First-principles data

an intermediate of the gas-phase protolysis Si(CH3)3(N(CH3)2) + HBr → SiBr(CH3)3 + HN(CH3)2, singlet, whose only reacting bonds are the old Si-N and the new H-N; ωB97M-V//ωB97X-D3(BJ) (remark: not checked against measurements); enthalpy relative to the separated reactants at 298 K -64.4 kJ/mol